crystal, symmetry, system, theory, result
tetragonal rubidium copper selenide (RbCu4Se3), "P4/mmm, tetragonal", -, r²SCAN+rVV10, density 6.09 g/cc; energy above the convex hull of competing phases 13 meV/atom; cohesive energy (E_coh) 3.63 eV per atom; DOS at the Fermi level 0.37 per eV per atom
rhombohedral AsPSe3, "R3, rhombohedral", "gap: HSE06, wavelength: 589, thickness: 50", DFT-r2SCAN, calculated Kane parameter Ep for the transition across the lowest direct bandgap 0.43 eV
cubic barium palladium phosphide (BaPd8P), "Fm-3m, cubic", -, DFT-PBEsol, atomic volume 19 Å3/atom
tetragonal CLi2N2, "I4/mmm, tetragonal", -, DFT-r2SCAN, static dielectric constant ε0 10